DFT results

Within DFT-LDA, double perovskite strontium copper tungstate (100) (5.4 Å thick film) is found to have a work function of 5.0 eV.
A (100) slab of NiPtFeMo (thickness of about 7 Å, with substitution of the outermost Fe by Cr) was studied in optPBE-vdW, where its work function equals 4.8 eV.
A (100) slab of Al2Ta2Hf (~11 Å thick, indexed on the ordered crystal's axes, outermost Al replaced by Mg) was studied in DFT (PBEsol), where its work function equals 3.9 eV.
The (100) surface of BaPt4Si4 (I4/m) (16.9 Å film) was studied in HSE06 hybrid DFT, where its work function equals 4.2 eV.
Within HISS, AgSr8 (001) (I4/mmm) (8.8 Å thick film) (remark: doubtful: the k-mesh, or the interpolation on it, may be too coarse) is found to have a work function of 2.6 eV.
Al3CoRu2 (101) (P4/mmm) (13.9 Å thick film) was studied in r2SCAN meta-GGA, where its work function equals 4.1 eV.
Within HSE06 hybrid DFT, a (110) film of TiMo2 (about 11 Å thick) is found to have a work function of 4.6 eV.
Within DFT (PBEsol), GaIn3Te4 (11-20) (R-3m) (8.6 Å thick film) is found to have a work function of 4.6 eV.
WNb2 (001) (I4/mmm) (19.4 Å thick film) was studied in HSE06 hybrid DFT, where its work function equals 3.9 eV.
The (10-10) surface of AuCoS2 (R-3m) (4.8 Å film) was studied in r2SCAN meta-GGA (remark: doubtful), where its work function equals 5.6 eV.
Within DFT (PBEsol), Fe2Ba2OSe2F2 (100) (I4/mmm) (8.2 Å thick film) is found to have a work function of 3.2 eV.
Within v2-sregTM, Ga2AsSb (100) (P2_1) (11.4 Å thick film) is found to have a work function of 4.5 eV.
Within TM, the (010) surface of IrPTe (Pmn21) (9.8 Å film) is found to have a work function of 4.8 eV.
Within r2SCAN meta-GGA, layered perovskite distrontium ruthenate (100) (I4/mmm) (7.7 Å thick film) is found to have a work function of 3.1 eV.
Pd6Ca8Sr (11-20) (R-3) (8.6 Å thick film) was studied in r2SCAN meta-GGA, where its work function equals 2.9 eV.
Within rev-vdW-DF2, a sheet of 1T-TiSSe (P3m1) (3 layers) (remark: doubtful) is found to have a work function of 5.7 eV.